Simulation summary

DD-r2SCAN gives the H interstitial neighboring a substitutional S impurity at the O site in alpha-quartz SiO2 (net spin 1 μB at charge 0 and 0 μB at charge -1, in a metastable form at charge 0) (remark: one charge is never the lowest (negative U); such values missed their lab check) a vertical emission energy if radiative (electron capture at charge 0) of 3.38 eV, a vertical photoionization energy (electron release from charge -1) of 6.16 eV, a vertical emission energy if radiative (hole capture at charge -1) of 4.42 eV and a vertical photoionization energy (hole release from charge 0) of 7.21 eV.
HSE06 predicts that an As vacancy defect neighboring a substitutional Se impurity at the As site in cubic GaAs (net spin 1 μB at charge +1 and 0 μB at charge 0) (remark: one charge is never the lowest (negative U); such energies were too low in their lab check) has a vertical emission energy if radiative (electron capture at charge +1) of 0.60 eV and a vertical photoionization energy (hole release from charge +1) of 0.75 eV.